First-principles data

r2SCANh run on ordered In₀.₅Ga₀.₅N (No. 6), Zn_Ga center (site 2 of 3), 1 in 6 (remark: doubtful) finished: net spin moment of the cell = 0.250 μB, largest spin moment on one atom = 0.079 μB
vdW-DF3-opt2 run on C14N2H6SeS (P1) (remark: doubtful) finished: hole mass (harmonic mean over directions) = 0.526 m_e
optB88-vdW run on Sc₃ZnN (No. 74) (remark: doubtful: it includes the strain energy of another functional's geometry) finished: energy of formation = -1.1 eV/atom
r2SCAN+rVV10 run on RhCu₃ (No. 139), Li_Cu center (site 1 of 2), 1 in 24 finished: density of states within about 0.4 eV of the Fermi level = 0.780 states/eV per atom
DFT (LDA) run on CaAg₂TeSe₄ (No. 74), (110) slab, 5.7 Å film finished: ionization energy = 5.3 eV
rMS-RPBEl run on Nb₆PtGe (No. 200), Vac_Ge⁰ center, 32-atom cell, from the pure elements (remark: doubtful: it includes the strain energy of another functional's geometry) finished: defect formation energy = 3.8 eV
PET-MAD-S 1.6+D3(BJ) (machine-learned potential) run on CdZn2SSe2 (I-4m2) finished: lowest optical phonon at the zone centre (negative if imaginary) = 45.94 cm⁻¹
BEEF-vdW run on Ga₇AlAs₇Sb (No. 160), Vac_Ga⁰ center (site 2 of 7), 48-atom cell, from the pure elements (remark: doubtful: it includes the strain energy of another functional's geometry) finished: defect formation energy = 0.7 eV
DFT (PBEsol) run on NiAuBi₃ (No. 11) finished: elastic Debye temperature = 142.4 K
SCAN run on SiGe (Imm2), neutral Si vacancy (site 5 of 5), 32-atom cell, Ge-rich (remark: doubtful: it includes the strain energy of another functional's geometry) finished: defect formation energy = 3.3 eV
PET-MAD-S 1.6 (machine-learned potential) run on RuNi₄Al₅ (No. 123), Cd_Al center (site 3 of 3), 1 in 20 finished: substitution energy = 1.7 eV
DFT (PBEsol) run on Ag₂HgSiS₄ (No. 31), Zn_Hg center, 1 in 4 finished: substitution energy = -1.1 eV
rev-vdW-DF2 run on WTiSi₂C₄ (No. 156), (112̄0) slab, 6.3 Å film (remark: doubtful: it includes the strain energy of another functional's geometry) finished: surface energy = 2.3 J/m2
MACE-MPA-0 (machine-learned potential) run on YPdAuIn (F-43m), neutral Pd vacancy, 32-atom cell, from the pure elements finished: defect formation energy = 1.0 eV
DFT (PBEsol) run on YCoRuGe₂ (No. 119), (100) slab, 10.1 Å film finished: mean distance to the nearest neighbour = 2.477 Å, distance between the film's outermost nuclei = 8.436 Å, shortest distance between two atoms = 2.291 Å
DFT (r2SCAN) run on Ca3YHf2As6 (C2/m) finished: density of states within about 0.4 eV of the Fermi level = 0.272 states/eV per atom
r2SCAN+D3(BJ) run on NbMoS₂Se₂ (No. 6), P_Se center (site 4 of 4), 1 in 8 finished: lattice constant a = 5.743 Å, lattice constant b = 3.302 Å, lattice constant c = 12.58 Å, mean distance from the doped site to its 3 nearest neighbours = 2.434 Å, change in volume per atom = -0.649 %
DFT (PBEsol) run on Li₈Te₃SeO₁₆ (No. 3) finished: volume = 11 Å³/atom
DFT (PBEsol) run on TiNb₃C₂As₂ (No. 156) finished: bulk modulus = 214 GPa
DFT (PBEsol) run on Pd₁₆TaIn₁₅ (No. 225) finished: density of states within about 0.4 eV of the Fermi level = 0.432 states/eV per atom
hybrid DFT (HSE06) run on Ta₃Mo₃C₅N (No. 3) finished: theoretical band gap = 0.0 eV
HSEsol run on ZnSeF (No. 5), (100) slab, 13.6 Å film (remark: doubtful: it includes the strain energy of another functional's geometry) finished: surface energy = 0.3 J/m2
GAM run on GaAl₄PAs₄ (No. 8) finished: energy of formation = 0.0 eV/atom
DFT (PBEsol) run on Hf₂N₂Se (No. 71) (remark: doubtful) finished: mean electron mass = 0.40 m_e